Formula  System  Functional  Remark  Result
bare zinc-blende ZnS(110)  Br atom (bonded to Zn of the surface; accepting an H bond from S) of reacted HBr (split into Br (on Zn) and H (on S)), coverage 0.82 per nm²  HSE06 ΔSCF on r²SCAN+rVV10 geometries  its lab check passed, but had no case like this; other products may be lower  Br 3d5/2 binding energy (referenced to the vacuum level of the adsorbate-free surface, calibrated to one measured line) 73.57 eV
Br-terminated Si(100)-(2×1) (one Br per dimer atom)  surface Br atom (bonded to Ga of the adsorbate; 2.7 Å above the adsorbate-free surface's top heavy atom) beside reacted GaMe3 (split into C2H6BrGa (with Br from the slab, with no bond to the surface) and CH3 (on Si)), coverage 0.85 per nm²  PBEsol ΔSCF on r²SCAN+rVV10 geometries  its lab check passed, but had no case like this; other products may be lower  Br 3d5/2 binding energy (referenced to the vacuum level of the adsorbate-free surface, calibrated to one measured line) 74.04 eV
OH-terminated m-ZrO2(-111) (4.5 bridging OH nm⁻²)  Br atom (in Br3Zr; bonded to Zr, and to Zr of the surface; accepting an H bond from O) of the adsorbed product of the step O-H* + ZrBr4 → O-ZrBr3* + HBr, coverage 0.75 per nm²  r²SCAN ΔSCF on r²SCAN+rVV10 geometries  its lab check passed, but had no case like this; the product may have lower forms  Br 3d5/2 binding energy (referenced to the vacuum level of the adsorbate-free surface, calibrated to one measured line) 73.57 eV
β-Si3N4(0001) with 6.0 F and 6.0 NH per nm²  Br atom (bonded to Hf; one of 4 alike) of intact adsorbed HfBr4, coverage 0.67 per nm²  HSE06 ΔSCF on r²SCAN+rVV10 geometries  its lab check passed, but had no case like this  Br 3d5/2 binding energy (referenced to the vacuum level of the adsorbate-free surface, calibrated to one measured line) 74.88 eV
Ru(0001), with a quarter layer of O in hcp hollows (2×2)  Br atom (in Br3Ti; bonded to Ti, and to 3 Ru of the surface) of reacted TiBr4 (split into Br3Ti (on O and Ru) and Br (on Ru)), coverage 0.99 per nm²  PBEsol ΔSCF on r²SCAN+rVV10 geometries  its lab check passed, but had no case like this; other products may be lower  Br 3d5/2 core-level binding energy relative to EF (calibrated against one experimental peak) 69.50 eV
pristine molybdenum (110) substrate  Br atom (bonded to Ti, and to 3 Mo of the surface; one of 2 alike) of intact adsorbed TiBr4, coverage 0.89 per nm²  RPBE ΔSCF on r²SCAN+rVV10 geometries  its lab check passed, but had no case like this; partly dissociated, with a bond stretched by over 18%; at best metastable, as a reacted form is lower  Br 3d5/2 core-level binding energy relative to EF (calibrated against one experimental peak) 69.95 eV
clean (0001)-oriented α-Al2O3 surface  Br atom (bonded to Br) of intact adsorbed Br2, coverage 0.73 per nm²  HSE06 ΔSCF on r²SCAN+rVV10 geometries  its lab check passed, but had no case like this; less sure, as electrons probably drifted into a level that the hole pulls down; a charge-transfer final state, so the main line may lie higher  Br 3d5/2 binding energy (referenced to the vacuum level of the adsorbate-free surface, calibrated to one measured line) 75.00 eV
pristine copper (111) substrate  Br atom (in BrH2Si; bonded to Si, and to Cu of the surface) of reacted SiH2Br2 (split into BrH2Si (on Cu) and Br (on Cu)), coverage 1.14 per nm²  RPBE ΔSCF on r²SCAN+rVV10 geometries  its lab check passed, but had no case like this; other products may be lower  Br 3d5/2 core-level binding energy relative to EF (calibrated against one experimental peak) 69.16 eV